Calculated properties

InGa3Al2P6 (P3m1) by revPBE+D3(BJ) -> calculated smallest direct gap 1.378 eV